Computed values

## Zn$_{2}$HgS$_{2}$Te [P3m1], fixed Cd$_{2}$HgS$_{2}$Te cell
HSE03 results
calculated band gap: 0.0 eV

## Ga3AlN4 [Cm], +2.4% uniaxial strain along [001]
HSE06@PBE results
calculated band gap: 3.6 eV
experimental value: Al0.25Ga0.75N (alloy): optical gap 4.2 eV (film, nanostructure, 10 K, approximate absorption edge, waveguide layer in GaN quantum dot heterostructure, photoluminescence excitation)